{"compound": "tetragonal rutile SnO2", "system": "S_O, charge +1, spin 1/2, about C2v symmetry, nucleus: Sn with 6 O at 2.04 to 2.08 Å, 4.85 Å from the atom with the most spin, mean of 4 alike", "method": "HSE", "remark": "this charge is never the stable one; the isotropic part lacks core polarization", "isotropic ¹¹⁹Sn hyperfine coupling constant A_iso [MHz]": 11.7, "axial component b of the tin-119 hyperfine tensor (A∥ = A_iso + 2b) [MHz]": -1.38}